[GGA-PBEsol] Mo4RhPt3 (Amm2): formation enthalpy = -0.3 eV atom⁻¹
[GFN1-xTB (tight binding)] Ga4P2AsSb (P3m1): lowest ω_opt(Γ) (< 0 if imaginary) = 30.65 1/cm
[GGA-PBEsol] Mg₃S₂SeTeZn (Pmm2, orthorhombic): transverse wave speed c_T in a polycrystalline solid = 2.269 km s⁻¹, Debye temperature Θ_D from the average sound velocity = 260.5 K
[r2SCAN0+SOC] F₄K₂O₂W (C2/m, monoclinic): calculated band-gap energy = 5.3 eV